bare (111)-oriented aluminum surface, adsorbed product of the step WCl4* → WCl3* + Cl* (earlier: WCl5 dissociates at its bond to Cl), coverage 0.91 per nm² | r²SCAN on r²SCAN+rVV10 geometries (remark: the product may have lower forms) | post-adsorption work function φ: 4.82 eV
pristine NiAl (110) facet, intact adsorbed Ta(NMe2)5, coverage 1.08 per nm² | r²SCAN on r²SCAN+rVV10 geometries | post-adsorption work function φ: 3.96 eV
bare Ru(0001), intact adsorbed CoCp2, coverage 0.99 per nm² | r²SCAN on r²SCAN+rVV10 geometries (remark: may be in another magnetic state) | post-adsorption work function φ: 3.32 eV
bare (111)-oriented platinum surface, reacted dicobalt hexacarbonyl tert-butylacetylene (split into C12H9Co2O6 (on Pt) and H (on Pt)), coverage 0.94 per nm² | r²SCAN on r²SCAN+rVV10 geometries (remark: other products may be lower) | post-adsorption work function φ: 5.58 eV
bare (111)-oriented copper surface, intact adsorbed Ni(CO)4, coverage 1.14 per nm² | r²SCAN on r²SCAN+rVV10 geometries | post-adsorption work function φ: 4.87 eV
adsorbate-free CoSi$_2$(111) cut to expose an intact Si-Co-Si sandwich layer, intact adsorbed SnCl4, coverage 0.91 per nm² | r²SCAN on r²SCAN+rVV10 geometries (remark: partly dissociated, with a bond stretched by over 18%; at best metastable, as a reacted form is lower) | post-adsorption work function φ: 5.55 eV
clean cubic TaN(100) in a distorted geometry, intact adsorbed SiH2(NEt2)2, coverage 0.65 per nm² | r²SCAN on r²SCAN+rVV10 geometries (remark: the thin slab distorts; the surface is metastable, as it has a lower form) | post-adsorption work function φ: 2.50 eV
NH-terminated TiN(111) (1 ML of NH on the sites of the next N layer), intact adsorbed AlCl3, coverage 1.08 per nm² | r²SCAN on r²SCAN+rVV10 geometries (remark: an idealized termination; a bond of the surface opens) | post-adsorption work function φ: 4.92 eV
bare (0001)-oriented cobalt surface, adsorbed product of the step NMe2* → NMe* + CH3* (earlier: NMe2 is adsorbed alone), coverage 1.19 per nm² | r²SCAN on r²SCAN+rVV10 geometries (remark: the product may have lower forms) | post-adsorption work function φ: 4.20 eV